Simulation summary

aqueous [Mn(SO4)(H2O)5] complex, octahedral, sextet, ligand bound by 1 sulfuryl O; ligand, in any protonation state: sulfate by ωB97M-V/SMD//B3LYP-D4 with no outer waters → Wiberg bond order from Mn to the ligand's sulfuryl O 0.20, min. Mn–O(aqua) Wiberg bond order (WBO) 0.14, maximum manganese–water bond order (Wiberg) 0.15